Simulation summary

Q: What does DFT-PBE give for a (010)-oriented surface of Ca₂La₇In₃N₃ (Cmmm, no. 65)?
A: The work function is 2.50 eV.

Q: What does DFT-r2SCAN give for a (001)-oriented surface of LaNiGe₂ (Cmcm, no. 63) (non-spin-polarized)?
A: The work function is 3.82 eV.